According to B2GP-PLYP-D3(BJ)//ωB97X-D3(BJ), the gas-phase dissociative electron attachment e⁻ + CFBrI → CFI + Br⁻ (remark: not checked against measurements) has a thermochemical threshold energy at 0 K of -1.12 eV. At the PBE0-D3(BJ)//ωB97X-D3(BJ) level, O⁻ formation from gaseous InO(OH) by electron-induced ion-pair dissociation, leaving In(OH)⁺ (remark: not checked against measurements) shows a thermochemical threshold energy at 0 K of 9.85 eV. At the r2SCAN-D4//ωB97X-D3(BJ) level, the gas-phase dissociative ionization e⁻ + YCl3(CO) → YCl3 + CO⁺ + 2 e⁻ (remark: not checked against measurements) shows a thermochemical threshold energy at 0 K of 14.47 eV. At the CCSD(T)//ωB97X-D3(BJ) level, dissociative electron attachment to gas-phase CoHCl yielding CoH⁻ + Cl (remark: not checked against measurements; a ground state's spin is unsure) shows a thermochemical threshold energy at 0 K of 3.46 eV. According to r2SCAN-D4//ωB97X-D3(BJ), the gas-phase dissociative electron attachment e⁻ + Cr(acac)2 → Cr(acac) + acac⁻ (acac: acetylacetonato) (remark: not checked against measurements) has a thermochemical threshold energy at 0 K of 2.71 eV. At the ωB97M-V//ωB97X-D3(BJ) level, the gas-phase dissociative electron attachment e⁻ + Ru(Me-amd) → Ru + Me-amd⁻ (Me-amd: N,N'-dimethylacetamidinato) (remark: not checked against measurements; a ground state's spin is unsure; an atom's spin-orbit lowering may be too small) shows a thermochemical threshold energy at 0 K of 1.29 eV. According to PBE0-D3(BJ)//ωB97X-D3(BJ), the gas-phase dissociative ionization e⁻ + GaMe2Br → GaMe2 + Br⁺ + 2 e⁻ (remark: not checked against measurements) has a thermochemical threshold energy at 0 K of 15.85 eV. According to B2GP-PLYP-D3(BJ)//ωB97X-D3(BJ), the gas-phase ion-pair formation e⁻ + SiMe3(iBu) → SiMe2(iBu)⁺ + CH3⁻ + e⁻ (remark: not checked against measurements) has a thermochemical threshold energy at 0 K of 9.79 eV.